DFT results

Crystal & Symmetry & System & Method & Remark & Result \\
\hline
a-SiO2 (4.1 F/nm²) & - & surface Si atom (bonded to 3 O and F, and to N of the adsorbate; 0.9 Å below the adsorbate-free surface's top heavy atom) beside intact adsorbed Mo(NtBu)2(NMe2)2, adsorbed at an areal density of 0.69/nm² & PBEsol ΔSCF on r²SCAN+rVV10 geometries & its lab check passed, but had no case like this; one small patch, and a learned potential made the glass; the surface is metastable, as it has a lower form & core-level Si 2p3/2 binding energy (from the vacuum level of the adsorbate-free surface, calibrated to one measured line) 108.90 eV; core-level Si 2p3/2 binding-energy shift (relative to the substrate's own line) -0.35 eV \\
gallium zinc oxide (amorphous, 1 Ga per 2 Zn) & - & O atom (bonded to 1 Ga and 3 Zn at 1.88 to 2.17 Å), undefected host, quenched structure no. 3 & LAK on r²SCAN geometries & such values missed their lab check; a learned potential made the glass & quadrupole coupling C_Q of ¹⁷O 4.52 MHz \\
perovskite PbTiO3 with 1 Zr for Ti in 8 formula units & - & stress-free, space group P4mm, pseudocubic axes a ≤ b ≤ c & PBEsol & the same calculation in r2SCAN+rVV10 missed its lab check; functionals give different forms of the perovskite cell; the cell is polar, so this may be a frozen ferroelectric's response & soft-mode frequency along a 82 cm-1; soft-mode frequency along b 82 cm-1; soft-mode frequency along c 149 cm-1; soft-mode share of the ionic permittivity along a 0.60; soft-mode share of the ionic permittivity along b 0.60; soft-mode share of the ionic permittivity along c 0.42 \\
3C-SiC & F-43m & vanadium (V, which isn't a vacancy) on Si's site, 3C polytype, charge -1, spin 1, about Td symmetry, nucleus: C with 4 Si at 1.87 to 1.89 Å, 4.78 Å from the atom with the most spin, mean of 12 alike & DD-PBE0 on HSE06 geometries & - & isotropic ¹³C hyperfine coupling a 1.13 MHz; axial ¹³C hyperfine coupling b (A∥ = a + 2b) 0.16 MHz; net spin on the atom (in its Voronoi cell) 0.001 electrons \\